Ba2TiVS6 (P-3m1, no. 164), biaxially strained by -2% in the (0001) plane by DFT-PBE -> strain along the (0001) plane normal 0.740 %
W2S3Se (P3m1), -1.2% biaxial strain in the (0001) plane by PBE+D3(BJ) -> strain along the (0001) plane normal 0.404 %
InGaAlN3 (P3m1), +0.75% biaxial strain in the (0001) plane by DFT-PBEsol -> strain along the (0001) plane normal -0.440 %
LaYAl2O6 (R32), -0.8% biaxial strain in the (0001) plane by DFT-PBE -> strain along the (0001) plane normal 0.388 %
LiNbO2 (P6_3/mmc, no. 194), biaxially strained by -1% in the (0001) plane by DFT-PBE -> strain along the (0001) plane normal 0.322 %
TaHf4C2N3 (R-3m, no. 166), biaxially strained by +2.4% in the (0001) plane by DFT-PBEsol -> strain along the (0001) plane normal -1.770 %
Li16Nb2N8O (R-3, no. 148), biaxially strained by -1.6% in the (0001) plane by DFT-PBE -> strain along the (0001) plane normal 1.458 %
Hf3P2S3 (P-62m, no. 189), biaxially strained by -0.5% in the (0001) plane by DFT-PBE -> strain along the (0001) plane normal 0.255 %
Ti2HfCN2 (P3m1, no. 156), biaxially strained by +2% in the (0001) plane by DFT-PBE -> strain along the (0001) plane normal -1.272 %
Co6ZrSiGe5 (P6mm), -1.5% biaxial strain in the (0001) plane by DFT-PBEsol -> strain along the (0001) plane normal 0.794 %
Al4Hf3C6 (R-3m, no. 166), biaxially strained by +0.75% in the (0001) plane by DFT-PBEsol -> strain along the (0001) plane normal -0.322 %
PdAu (R-3m), +0.75% biaxial strain in the (0001) plane by DFT-PBEsol -> strain along the (0001) plane normal -0.747 %
FePtNi4 (P3m1), +1% biaxial strain in the (0001) plane by DFT-PBEsol -> strain along the (0001) plane normal -0.778 %
BaZrNi10 (P6/mmm), -2% biaxial strain in the (0001) plane by DFT-PBE -> strain along the (0001) plane normal 1.449 %
MnFeGe2 (P6/mmm, no. 191), biaxially strained by +0.5% in the (0001) plane by DFT (LDA) -> strain along the (0001) plane normal -0.262 %
Ti2TaAlC2 (P6_3/mmc, no. 194), biaxially strained by -2.4% in the (0001) plane by DFT-PBEsol -> strain along the (0001) plane normal 1.661 %
V2SiN2S2 (P-6m2, no. 187), biaxially strained by -1.6% in the (0001) plane by DFT-PBE -> strain along the (0001) plane normal 0.609 %
BeZnSeTe (P3m1, no. 156), biaxially strained by +1.5% in the (0001) plane by DFT-PBE -> strain along the (0001) plane normal -0.601 %
1T-TiTe2 (P-3m1), +2% biaxial strain in the (0001) plane by PBE+D3(BJ) -> strain along the (0001) plane normal -1.281 %
rosiaite-type SrSb2O6, biaxially strained by -1.5% in the (0001) plane by DFT-PBE -> strain along the (0001) plane normal 1.415 %
WC (P6_3mc, no. 186), biaxially strained by -2% in the (0001) plane by DFT-r2SCAN -> strain along the (0001) plane normal 2.071 %
AuCuSn2 (R3), +2% biaxial strain in the (0001) plane by DFT-r2SCAN -> strain along the (0001) plane normal -1.163 %
In3AlGa2P6 (P31m, no. 157), biaxially strained by +1% in the (0001) plane by DFT-PBEsol -> strain along the (0001) plane normal -0.486 %
BiFeO3 (R3c, no. 161), biaxially strained by +0.5% in the (0001) plane by DFT-PBEsol (remark: not the ground state) -> strain along the (0001) plane normal -0.408 %